Compound & Case & Functional & Remark & Precursor-state adsorption energy before reaction (negative = bound) [eV] & E(product) − E(separated reactants) [eV] \\
\hline
hydrogen-passivated silicon (110) surface outside the reaction site & reaction SiH3Cl(g) → SiH3* + Cl* (dissociative adsorption) at two bonded surface atoms (bare Si and bare Si), 1.25 nm² cell & r2SCAN+rVV10 & not checked against measurements & -0.40 & -2.41 \\